First-principles data

With r2SCAN meta-GGA, we obtain for Sr2UCdO6 [Fm-3m, #225] a lowest ω_opt(Γ) (< 0 if imaginary) of -204.3 1/cm.
With r2SCAN meta-GGA, we obtain for NbFeIr2 [P4/mmm, #123] (remark: doubtful) a lowest ω_opt(Γ) (< 0 if imaginary) of 90.63 1/cm.
With Stillinger-Weber (force field), we obtain for Hg3ZnS2Te2 [P3m1] a lowest ω_opt(Γ) (< 0 if imaginary) of 31.50 1/cm.
With PET-OMat-S (machine-learned potential), we obtain for NaPb2Fe2N3 [C2/c, #15] a lowest ω_opt(Γ) (< 0 if imaginary) of 16.44 1/cm.
With GGA-PBEsol, we obtain for NaBaCoH6 [F-43m, #216] a lowest ω_opt(Γ) (< 0 if imaginary) of 121.7 1/cm.
With MACE-MPA-0 (machine-learned potential), we obtain for BaLaMnRuO6 [I-4, #82] a lowest ω_opt(Γ) (< 0 if imaginary) of -97.39 1/cm.
Calculations on FeSi5 [I4/mcm, #140] with PET-OMat-S (machine-learned potential) yield a lowest ω_opt(Γ) (< 0 if imaginary) of 111.8 1/cm.
With SevenNet-l3i5+D3(BJ) (machine-learned potential), we obtain for InSbSe3 [Cmc21, #36] a lowest ω_opt(Γ) (< 0 if imaginary) of 14.41 1/cm.
With SevenNet-0 (machine-learned potential), we obtain for Sr2Pd4ZnPb3 [P-4m2, #115] a lowest ω_opt(Γ) (< 0 if imaginary) of -38.51 1/cm.
Calculations on CoPdSi [P4/nmm, #129] with GGA-PBEsol yield a lowest ω_opt(Γ) (< 0 if imaginary) of 128.1 1/cm, a R(589 nm) of 48.87 %, an index of refraction n for 589 nm light of 3.906, a k at 589 nm of 2.547, an index of refraction n for 193 nm light of 1.692 and a k at 193 nm of 1.893.
With MACE-MPA-0 (machine-learned potential), we obtain for TiV5Cr2 [I4/mmm, #139] a lowest ω_opt(Γ) (< 0 if imaginary) of 153.5 1/cm.
With GGA-PBEsol, we obtain for La2PdNiSn2 [P-6m2, #187] a lowest ω_opt(Γ) (< 0 if imaginary) of 28.09 1/cm.
With GGA-PBEsol, we obtain for Au2AlBSe4 [I-4] a lowest ω_opt(Γ) (< 0 if imaginary) of -25.30 1/cm.
Calculations on Cu3Ir4 [I4/mmm, #139] with MACE-MPA-0 (machine-learned potential) yield a lowest ω_opt(Γ) (< 0 if imaginary) of 51.93 1/cm.
With SevenNet-l3i5 (machine-learned potential), we obtain for KSbF6 [R-3, #148] a lowest ω_opt(Γ) (< 0 if imaginary) of 45.17 1/cm.
Calculations on H4SnNI3 [R3, #146] with MACE-MPA-0 (machine-learned potential) yield a lowest ω_opt(Γ) (< 0 if imaginary) of 34.24 1/cm.